Simulation summary

When the (010) surface of RuSn2SrBa3O10 in Cmc21 is calculated with r²SCAN, the specific surface energy is 0.8 J/m2.